DFT (LDA) predicts that Y2NS (P63/mmc) has an atomic volume of 16.9 Å³/atom.